Simulation summary

Y2CdCu3 (P4mm) was studied in DFT-HSE06 (remark: doubtful: it includes the strain energy of another functional's geometry), where its formation energy equals -0.20 eV/atom.
V4C2SSe (P-6m2) was studied in DFT-r2SCAN, where its resistivity from phonons at 300 K (in the basal plane) equals 47.58 μΩ cm, its resistivity from phonons at 300 K (along c) equals 70.72 μΩ cm, its electron-phonon coupling constant λ equals 0.562 and its electrons' mean free path at 300 K equals 2.842 nm.
Ba6ZrS8 (Fm-3m) was studied in DFT-PBEsol, where its bulk modulus equals 45 GPa.
Within DFT-PBEsol, Mg2Zn3S4Se (R3m) is found to have an electron effective mass of 0.18 m_e.
ringwoodite (magnesium orthosilicate) (under biaxial strain of +1% in the (110) plane) was studied in r²SCAN+D4, where its static dielectric constant equals 7.7. In the lab, unstrained Mg2SiO4 (forsterite, orthorhombic, Pnma) shows a static permittivity of 6.2.
Within DFT-HSE06, Cd2SSe (I4_1/amd) is found to have a computed smallest direct gap of 1.507 eV.
Cd2CuInS4 (I-42m) was studied in DFT-r2SCAN, where its hole mass (harmonic mean over directions) equals 0.393 m_e.
Y6In2GaP3 (C2/m) was studied in DFT (LDA) (remark: doubtful: it includes the strain energy of another functional's geometry), where its formation energy equals -1.07 eV/atom.
Within r²SCAN0+SOC, Lu2AlInO6 (P2_1/c) is found to have a computed smallest direct gap of 6.897 eV.
RbRuO3 (R-3m) was studied in DFT (LDA), where its computed band gap equals 0.00 eV.
Within DFT-PBEsol, Al3NPAs (Imm2) (10 GPa) is found to have a lowest optical phonon at the zone centre (negative if imaginary) of 76.52 cm⁻¹, a mean lattice thermal conductivity at 300 K of 15.37 W/(m K) and a mean lattice thermal conductivity at 300 K with a single isotope of each element of 15.37 W/(m K).
Within TM, dititanium nitride (P6_3/mmc) is found to have a density of states within about 0.2 eV of the Fermi level of 1.084 states/eV per atom.